## Mg on Ga's site with added H near the interface of pseudomorphic Al0.25Ga0.75N on GaN(0001), 4.0 Å into the Al0.25Ga0.75N from interface 1, the Ga face, (0001), of GaN against Al0.25Ga0.75N
HISS results
remark: one site in one model; shallow levels aren't counted
stable charge from the valence band maximum to the conduction band minimum of GaN: 0.00 e

## CuCl2(001), reaction Cu* + 2 Cl* + PF3(g) → Cu vacancy + CuCl2(PF3)(g) at a top Cu atom (originally bonded to 4 Cl), 1.67 nm² cell
RPBE//r2SCAN+rVV10 results
remark: not checked against measurements; a lower magnetic state may exist; its electronic state is in doubt
overall reaction energy per atom removed: 0.96 eV

## the aqueous conversion of [Ti(H2PO4)(H3PO4)(OH)(H2O)3]²⁺ (octahedral, singlet, ligand bound by 2 phosphoryl O, protonated at phosphoryl O ×5) to [Ti(H3PO4)2(OH)2(H2O)2]²⁺ (octahedral, singlet, ligand bound by 2 phosphoryl O, protonated at phosphoryl O ×6), balanced by liquid water; ligand, in any protonation state: phosphate
ωB97M-V/SMD//B3LYP-D4 with no outer waters results
remark: not checked against measurements
standard Gibbs free energy change at 25 °C: 15.1 kJ/mol

## hydroxylated β-Ga2O3(010), with 5.8 terminal OH and 5.8 bridging OH per nm², O atom (in CH4GaO; bonded to H and Ga, and to Ga of the surface; accepting an H bond from O) of the adsorbed product of the step O-GaMe2* + H2O → O-GaMe(OH)* + CH4 (earlier: GaMe3 binds at O-H and loses Me as CH4), coverage 0.73 per nm²
HSE06 ΔSCF on r2SCAN+rVV10 geometries results
remark: its lab check passed, but had no case like this; the product may have lower forms
EB(O 1s) (adsorbate-free surface E_vac = 0, calibrated to one experimental line): 537.28 eV
ΔBE(O 1s) vs. the substrate peak: 1.52 eV

## wurtzite BeO, Pd_Be
DD-RSH-CAM results
remark: this charge state isn't settled
dNN(Pd–Be) at q = -4: 2.17 Å
off-center displacement of Pd (charge state -4): 0.04 Å

## CaMgSi2O6 in non-crystalline form, reaction Ca-O + HF → Ca-F + H-O of one molecule with one Ca-O bond, at one 2.36 Å bond picked as typical, with the attacked Ca bonded to 6 O, and the leaving O to 1 Si, 1 Mg and 1 Ca at angles of 104° and 129° to the bond
r2SCAN+rVV10 results
remark: not checked against measurements; a learned potential made the glass; other bonds change too; the search is unsure in glasses with a metal
insertion energy of the intact molecule from the gas phase to a site beside the bond in the empty glass: -0.69 eV

## Hf transport along the coincidence interface of Ru(0001) with TiN(111), Ti-terminated, matched at 16:13 surface cells, rotated by 13.9°, TiN strained by 0.3% and 0.3%
RPBE results
remark: the same calculation in r2SCAN missed its lab check; an idealized interface
migration energy of the Hf–vacancy pair on Ru sites along [2-1-10]: 2.43 eV
migration energy of the Hf–vacancy pair on Ru sites along [01-10]: 2.43 eV

## bare, distorted (100) surface of cubic TaN, C atom (bonded to 3 H and C; one of 4 alike) of intact adsorbed SiH3(NiPr2), coverage 0.65 per nm²
RPBE ΔSCF on r2SCAN+rVV10 geometries results
remark: not checked against measurements; the thin slab distorts; the surface is metastable, as it has a lower form; the slab is probably too thin, so it may be 0.4 eV off; at best metastable, as a reacted form is lower; the hole is probably overscreened in this small cell
vacuum-referenced C 1s binding-energy shift (work function of the adsorbate-free surface added) vs. gas-phase SiH3(NiPr2) (C bonded to 3 H and C): -1.44 eV

## rutile TiO2 in P42/mnm, H_i–Ga_Ti complex, charge 0, C1 symmetry
RPBE at r2SCAN's lattice results
remark: the perfect host has unstable modes in r2SCAN
d(H–O) at the defect: 0.982 Å
H···O distance from the defect H atom to the nearest acceptor it points toward: 2.088 Å

## single Nb adatom on 1L-WS2, unreacted with the surface
rev-vdW-DF2 results
remark: the same calculation in r2SCAN+rVV10 missed its lab check; the intact adatom is only metastable; the program warned about an electronic state
energy required to remove the adatom from the surface to vacuum as a free atom: 2.41 eV

## wurtzite-structure Al0.75Sc0.25N containing 4.17 at.% calcium and 4.17 at.% hafnium relative to total cations, stress-free, one quasi-random Al32Sc12Hf2Ca2N48 cell, lowest unconstrained path found for polarization reversal in 48 formula units
PBEsol results
remark: not checked against measurements
energy barrier for polarization reversal: 59.1 meV per formula unit

## gaseous Cr(C6H6)(CO)2, name: (benzene)dicarbonylchromium
binary-encounter-Bethe (BEB) theory on G0W0 levels//ωB97X-D3(BJ) results
remark: not checked against measurements; a ground state's spin is unsure
electron collisional ionisation rate coefficient in a Maxwellian plasma with kT_e = 2 eV: 1.6e-15 m³/s
electron collisional ionisation rate coefficient in a Maxwellian plasma with kT_e = 3 eV: 8.2e-15 m³/s
electron collisional ionisation rate coefficient in a Maxwellian plasma with kT_e = 5 eV: 3.9e-14 m³/s
electron collisional ionisation rate coefficient in a Maxwellian plasma with kT_e = 10 eV: 1.8e-13 m³/s

## HfO2 in Pca21, Ti_Hf, charge +2, spin 1, about C1 symmetry, nucleus: Ti with 7 O at 1.91 to 2.25 Å, part of the defect, 2.25 Å from the atom with the most spin
HSE06 results
remark: not checked against measurements; a lower, rearranged state exists; the electron may be partly the host's own
nuclear quadrupole coupling constant CQ of ⁴⁷Ti: 32.7 MHz
quadrupolar asymmetry parameter ηQ: 0.12

## unmodified iridium (111), ordered monolayer of the phosphonic acid C6H2F5O3P (R-PO(OH)2 → RPO3H* + ½ H2, R = pentafluorophenyl), 3.14 molecules per nm², 2 per cell
rev-vdW-DF2 results
remark: this kind of calculation missed its lab check
ML thickness (top atom of uncoated substrate to top atom of film, leaving out H): 8.6 Å

## amorphous In-Ga oxide (In:Ga = 1:5), O atom (bonded to 1 In and 2 Ga; 2.99 Å from the defect) at an O vacancy holding one H (charge +1; as H on metal; the missing O was bonded to 3 Ga; nearest metals Ga at 1.9 Å, Ga at 2.2 Å, Ga at 2.5 Å, Ga at 3.4 Å and Ga at 3.4 Å)
r2SCAN results
remark: such values missed their lab check; a learned potential made the glass; includes a lasting rearrangement of the glass; the sign means little, as η is near 1
NQCC C_Q for ¹⁷O: 4.39 MHz
ηQ: 0.91

## reactant complex of the gas-phase oxidative addition Ir(C2H4)(acac) + CH3OH → IrH(C2H4)(CH3O)(acac), singlet; acac: acetylacetonate
r2SCAN-D4//ωB97X-D3(BJ) results
remark: not checked against measurements
enthalpy at 298 K with respect to the infinitely separated reactants: -124.7 kJ/mol

## SiH2(NEt2)2 adsorbed on W(110), with half a layer of O in threefold hollows (2×1), coverage 0.59 per nm², intact
rev-vdW-DF2 results
remark: at best metastable, as a reacted form is lower in r2SCAN+rVV10
minimum Si-W distance between adsorbate Si and surface W: 2.58 Å

## SiO2(101) surface (α-cristobalite) bearing 4.9 OH/nm² as single silanols, reaction O-VOCl2* + H2O → O-VCl2(OH)2* (addition across a double bond; following O-H* + VOCl3 → O-VOCl2* + HCl; the grafted V is bonded to one O of the surface), 1.63 nm² cell
r2SCAN+rVV10 results
remark: not checked against measurements
reactant adsorption energy (negative if bound): -0.75 eV
energy of reaction, from isolated reactants to product: 0.29 eV
product energy referenced to the separated reactants, at the energetically preferred site found: 0.08 eV

## WC in P-6m2, Br migration by the interstitial mechanism, at rest Br takes a site of C and pushes that atom out, in the fastest direction, within the (001) plane, under 1 bar each of HBr and H2, as if the solution stayed dilute and no compound formed
PBEsol + harmonic transition-state theory on rescaled r2SCAN geometries and vibrations results
remark: not checked against measurements; the small cell strains the interstitial, raising its energy; the small cell strains the saddle, raising its energy; one saddle of the network is mostly a move of host atoms, with an assumed prefactor; a lower path may have been missed
log10 permeability in atoms/(m·s) at 100 °C: -210.6
log10 permeability in atoms/(m·s) at 400 °C: -109.3
log10 permeability in atoms/(m·s) at 800 °C: -62.3

## elementary step MoOCl4* → MoOCl3* + Cl* on Si-covered Mo(321) with 5.4 preadsorbed Si atoms per nm², 1.11 nm² cell
harmonic transition-state theory on rev-vdW-DF2 results
remark: this method missed its lab check on clean surfaces' barriers; may be too fast, as any rise to the separated fragments isn't counted; further bonds break past the saddle
log10 of the reactive sticking coefficient at 300 °C: 0.0

## 4H-SiC, F_C–As_Si complex, 4H polytype, charge +2, on the C site with 4 Si at 1.89 Å and the Si site with 4 C at 1.89 to 1.90 Å, atom: F with 2 Si at 1.83 to 1.84 Å, part of the defect
r2SCAN results
F Bader charge q (ground state): -0.98 e

## amorphous indium zinc oxide with an atomic In:Zn ratio of 2:1, O atom (bonded to 2 In and 2 Zn at 1.95 to 2.15 Å), defect-free, quenched sample 7
r2SCAN results
remark: such values missed their lab check; a learned potential made the glass
NQCC C_Q for ¹⁷O: 1.74 MHz
ηQ: 0.56

## antipolar orthorhombic (Pbca) Hf0.5Zr0.5O2 with Ge on 3.12% of the cation sites and Ce on 3.12% of the cation sites, stress-free, one quasi-random Hf15Zr15GeCeO64 cell
HSE06 on r2SCAN+rVV10 geometries results
remark: not checked against measurements
top of the occupied states relative to that of the polar Pca2_1 phase, anion-aligned: 0.03 eV
E_CBM − E_CBM(polar Pca21 phase), aligned at the anions: 0.11 eV

## Si2N2O in Cmc21, P_Si–F_O complex, charge +1, spin 1/2, about C1 symmetry, nucleus: Si with 1 O at 1.61 Å and 3 N at 1.71 to 1.76 Å, 3.07 Å from the atom with the most spin
HSE06 results
remark: the isotropic part lacks core polarization
eigenvalue of A(²⁹Si) closest to zero: -8.82 MHz
²⁹Si hyperfine parameter A2 (principal values ordered by magnitude): -9.23 MHz
²⁹Si principal hyperfine coupling constant of largest magnitude: -12.7 MHz